formula	symmetry	method	result
TbMg	Pm-3m	r2SCAN	elastic stiffness C11 50.1 GPa; elastic stiffness C12 35.4 GPa; elastic stiffness C44 39.5 GPa
triclinic C10H14N2O5	P1	HSE06	calculated band gap 4.4 eV
tetragonal Sc2RuZn2	I4/mmm	r2SCAN	real permittivity ε′ at 633 nm 0.77; imaginary part of the dielectric function at 633 nm 29
rhombohedral Li3WF7	R3m	r2SCAN+U	basal-plane hole effective mass 34 mₑ; hole effective mass along [001] 46 mₑ